Ruddlesden-Popper-type Ba4Ti3O10, zero applied stress | HSE06 on r²SCAN+rVV10 geometries (remark: not checked against measurements) | energy relative to 3 perovskite BaTiO3 + 1 rock-salt BaO: -404.0 meV per formula unit